Simulation summary

Task: estimate the HSE06 result for zirconium replacing niobium in NbOI3 (space group C2) (sublattice concentration 1/6).
Answer: calculated widest gap near the Fermi level 1.333 eV and calculated gap between filled and empty levels 0.000 eV

Q: What does HSE06 give for titanium replacing vanadium in VAl4O7 (space group Cmcm) (sublattice concentration 1/4)?
A: The calculated widest gap near the Fermi level is 1.298 eV, the calculated gap between filled and empty levels is 1.298 eV, the net spin moment of the cell is 11 μB and the largest spin moment on one atom is 2.438 μB.